With DFT-r2SCAN, we obtain for the (100) facet of NdAu2Si2 in I4/mmm (4.3 Å thick film) (remark: not the ground state; doubtful: it includes the strain energy of another functional's geometry) a γ<sub>surf</sub> of 1.16 J/m^2.